NH2 on fully dehydroxylated α-quartz SiO2(0001), closed by siloxane bridges (molecular adsorption, coverage 0.70 nm⁻²) was studied in r²SCAN+rVV10, where its E_def(surface) equals 0.01 eV, its molecular deformation energy on adsorption equals 0.00 eV, its ΔE_int of the deformed adsorbate and slab equals -0.18 eV, its ΔEc,nl on adsorption (nonlocal dispersion term) equals -0.08 eV, its ΔZPE_ads equals 0.04 eV and its maximum harmonic frequency of the adsorbate equals 3452 cm-1.

the gas-phase addition pathway from RuO4 + SiH2Cl2 to RuO3(SiH2ClO)Cl was studied in r²SCAN-D4//ωB97X-D3(BJ) (remark: not checked against measurements), where its singlet TS enthalpy relative to isolated reactants (T = 298 K) equals 98.5 kJ mol⁻¹.

A Ga atom (bonded to 4 O; 3.23 Å from the defect) at an O vacancy holding two H (charge +2; as one H on metal and a hydroxyl; the missing O was bonded to 3 Ga; nearest metals Ga at 1.6 Å, Ga at 2.0 Å, Ga at 2.3 Å, Zn at 3.1 Å and Ga at 3.2 Å) in amorphous ternary oxide containing gallium and zinc in a mole ratio of 2 to 1 was studied in LAK on r²SCAN geometries (remark: such values missed their lab check; a learned potential made the glass), where its ⁷¹Ga C_Q equals 16.2 MHz.

Within HISS + transition-state theory with a kT/h prefactor, a Si DB backed by three Si atoms near the Si(001)/HfO2 interface (0.7 Å into the Si from interface 2, the lower (001) face of Si against HfO2, total charge 0, reaction: Si• + H2O → Si-OH + H) (remark: one path at one site in one model; the molecule starts bonded to another atom; the released atom ends up bonded, not free; an end point may not be fully relaxed; more than one step, with one saddle converged; not checked against measurements) is found to have a log10 of the ZPE-corrected forward rate constant in s⁻¹ at 125 °C of 8.5 and a log10 of the ZPE-corrected forward rate constant in s⁻¹ at 400 °C of 10.5.

Within r²SCAN+rVV10, a slab model of the orthorhombic Pca21 ZrO2 (100) surface (free-standing, 6 cation layers) (polar axis c, 1×2 cell, bare, doped with 1 Ge for Zr per 51 Å² cell, dopants in the middle layers) (remark: not checked against measurements; includes the doped film's leaving its phase; the k-mesh can miss a band edge) is found to have an IP (average of both sides) of 7.62 eV, a χ (mean of both faces) of 3.68 eV and a calculated bandgap energy (counting any surface states) of 3.94 eV.

Within optB88-vdW//r²SCAN+rVV10, the reaction Hf(NO3)4 → HfN4O12* (with its ring open) at a full inhibitor layer of butanethiol (bound by BuSH → C4H9S* + ½ H2; 5.7 per nm²), less one molecule per cell, on bare Ru(0001) (1.57 nm² cell) (remark: not checked against measurements; the inhibitors move aside, over an unknown barrier) is found to have a ΔE_rxn (separated reactants → adsorbed products) of -2.29 eV.

The band of the Si-Cl stretch of Cl bonded to Si (mixed with the motion of the slab's own bonds; one mode per cell) at the reacting site after the step Si-H* + HfCl4 → Si-Cl* + HfHCl3 on hydrogen-terminated silicon (100)-(2×1) with one hydrogen atom at each end of every dimer (A_cell = 1.2 nm²) was studied in DFT (PBEsol) (remark: the product may have lower forms), where its vibrational frequency in the harmonic approximation equals 515 cm-1.

the reaction MnO(OH)2(g) → MnO(OH)(g) + OH(g) was studied in CCSD(T)//ωB97X-D3(BJ) (remark: not checked against measurements; some of this molecule's thresholds have a large triples correction; spin-contaminated), where its bond dissociation energy at 0 K equals 3.41 eV.

the (0001) surface of β-Si3N4 bearing 6.0 NH2 and 6.0 NH per nm², after 6.0 NH2 per nm² were replaced by F (A = 1.50 nm² per surface cell) was studied in r²SCAN+rVV10, where its N_broken (back bonds, per cell) equals 0.0.

the aqueous GaCl2(H2O)-AsH2 + HBr reaction (Ga–As cleavage, GaAs cluster model) (1 M pre-complexed etchant, +3 explicit H2O, new metal-ligand bond forms first) was studied in ωB97M-V/SMD//B3LYP-D4 (remark: this method missed its lab check; the metal has fewer neighbors than in many solids, so may react far more easily than its film; the metal may hold too few waters; ωB97M-V's barriers on metals are below measured ones), where its gas-phase electronic contribution to ΔG‡ at 25 °C equals -66.6 kJ mol⁻¹, its implicit solvation contribution to the free energy barrier at 25 °C equals 68.6 kJ mol⁻¹, its ZPE correction to the activation free energy at 25 °C equals -7.3 kJ mol⁻¹, its thermal enthalpy term in the activation free energy at 25 °C equals 2.1 kJ mol⁻¹ and its entropic contribution (−TΔS‡) to the Gibbs free energy of activation at 25 °C equals 50.4 kJ mol⁻¹.

Within r²SCAN with a full core hole, an O atom (neighbours Zn at 1.93 Å (which has 5 O), Zn at 1.99 Å (4 O), In at 2.09 Å (6 O), Zn at 2.33 Å (5 O)) in amorphous-phase InGaZnO4 (quenched structure 5, no defects, broadening of 1 eV, energy axis shifted so the ZnO peak matches experiment) (remark: not checked against measurements; a learned potential made the glass) is found to have an O K-edge absorption cross section at the 1st of 3 peaks of 1.05 Mb, an O K-edge absorption cross section at the 2nd of 3 peaks of 0.78 Mb and an O K-edge NEXAFS cross section at the 3rd of 3 maxima of 0.47 Mb.

Al_N in wurtzite AlN (q = +3, S = 1/2, approximately C1 symmetry) was studied in HSE06 hybrid DFT (remark: this charge is never the stable one), where its net spin magnetization summed over all Al sites equals 0.71 electrons and its net spin magnetization summed over all N sites equals 0.28 electrons.